Computed values

With DFT-HSE06, we obtain for Cl_O in amorphous Ga-Zn oxide (Ga:Zn = 1:5) (at an O site originally bonded to Ga at 1.80 Å, Ga at 1.82 Å, Zn at 1.96 Å) (remark: a learned potential made the glass; not checked against measurements; one site in one model; includes a lasting rearrangement of the glass) an energy of the oxygen vacancy filling reaction with half a molecule of Cl₂ (defect charge 0 unfilled and +1 filled, Fermi level at the conduction band minimum, negative if favoured) of -1.80 eV and an energy of the oxygen vacancy filling reaction with half a molecule of Cl₂ (defect charge +2 unfilled and +1 filled, Fermi level at the conduction band minimum, negative if favoured) of -3.44 eV. Calculations on one F atom replacing one O atom in amorphous In-Ga-Zn oxide (In:Ga:Zn atomic ratio 2:3:1) (at an O site originally bonded to Ga at 1.88 Å, Ga at 2.02 Å, Zn at 2.12 Å, In at 2.22 Å) with DFT-HSE06 (remark: a learned potential made the glass; not checked against measurements; one site in one model; includes a lasting rearrangement of the glass) yield an energy of the oxygen vacancy filling reaction with half a molecule of F₂ (defect charge +2 unfilled and +1 filled, Fermi level at the conduction band minimum, negative if favoured) of -4.56 eV.